Simulation summary

[r2SCAN] Al₂Co₁₀NbPt₂W (Imm2): mean distance from W to its 12 nearest neighbours = 2.598 Å
[r2SCAN] B₈CrW (Pmmm): mean distance from W to its 12 nearest neighbours = 2.262 Å
[r2SCAN] Mo3WAu8 (Imm2): mean distance from W to its 12 nearest neighbours = 2.856 Å
[r2SCAN] Al₉Ir₃Mo₄Pt₃W₅ (P1): mean distance from W to its 12 nearest neighbours = 2.829 Å